Simulation summary

## MgHg₂STe₂ in P1, No. 1
HISS results
atomic volume: 31 A^3/atom

## ScHfRuCo in F4̄3m, No. 216, Ni_Co, 1 out of 8
PBEsol results
density of states N(E) averaged over approximately E_F ± 0.4 eV: 0.509 states/eV per atom
near-E_F spin polarization: 5.82 %
net spin magnetization integrated over the cell: 0.854 Bohr magnetons
maximum local spin moment: 0.173 Bohr magnetons

## CsCuF₃ in P4/mbm, No. 127
r2SCAN results
remark: doubtful
magnetic moment per atom: 0.2 Bohr magnetons per atom

## (1 1 0)-oriented CaSc₄Ga₅ surface in P4/mmm, No. 123, film 9.5 angstroms in thickness
r2SCAN-L results
remark: doubtful: it includes the strain energy of another functional's geometry
E_surf: 1.0 J/m²

## CsK₂PdF₅ in P4/mbm, No. 127
HSE06 results
calculated widest DOS gap near the Fermi level E_F: 4.729 eV
calculated HOMO-LUMO energy gap ΔE_HL: 4.729 eV

## RhPt₃ in Pm3̄m, No. 221, Pd_Pt, 3.7% Pd-doped
r2SCAN results
density of states N(E) averaged over approximately E_F ± 0.4 eV: 1.553 states/eV per atom

## Al₂TeSe₄ in I4/m, No. 87
LDA results
remark: doubtful
m_e*: 0.24 m₀

## In₂GaBP₄ in Pm, No. 6, neutral Vac_P (site 1 of 4), relative to the pure elements, supercell of 32 atoms
HSE06 results
remark: doubtful: it includes the strain energy of another functional's geometry
defect formation enthalpy ΔH_f: 0.9 eV

## (1 0 0)-oriented Sc₄Ru₃Fe surface in I4/mmm, No. 139, film 4.5 angstroms in thickness
PBEsol+DMFT results
calculated E_g: 0.0 eV

## V2Co2Au in P4/mbm, (100) surface, 10.2 Å film
HSE06 results
WF: 4.1 eV

## (1 0 0)-oriented TiCoPtGa surface in I4̄m2, No. 119, film 3.9 angstroms in thickness
r2SCAN results
density of states N(E) averaged over approximately E_F ± 0.2 eV: 0.456 states/eV per atom

## (1 0 0)-oriented Hf₂CoSn surface in P2₁/m, No. 11, film 5.4 angstroms in thickness
PBEsol+DMFT results
maximum long-time d-shell magnetic moment in the paramagnetic phase: 0.076 Bohr magnetons
max. instantaneous d moment: 1.423 Bohr magnetons
mass enhancement m*/m: 1.052